- intermediate in the gas-phase oxidative addition of N2H4 to RhCl3 to give Rh(NH2)2Cl3, singlet state, old and new bonds both present: ωB97X-D3(BJ) total Hirshfeld charge on the first reactant's atoms -0.59 e
- the product complex of the gas-phase protolysis Co(CH2CHCH2)(CO)3 + CH3CH(CH3)OH → Co(CH3CH(CH3)O)(CO)3 + CH3CHCH2, singlet: ωB97X-V total Hirshfeld charge on the first reactant's atoms 0.21 e
- reactant-side complex in the gas-phase protolytic ligand exchange ReCl5 + HN(CH3)2 → Re(N(CH3)2)Cl4 + HCl, S = 1: ωB97X-V total Hirshfeld charge on the first reactant's atoms -0.25 e, net spin population on the first reactant's atoms 1.99